Task: estimate the PBEsol on r2SCAN geometries result for Ge_N in HfN (Fm3̄m, no. 225) (remark: not checked against measurements).
Answer: E_sol(Ge) vs. bulk Ge and N₂ 6.35 eV

Task: estimate the optB86b-vdW on r2SCAN geometries result for Crᵢ in Ta₄N₅ (I4/m, no. 87) (remark: not checked against measurements).
Answer: solution energy of Cr relative to bulk Cr 1.34 eV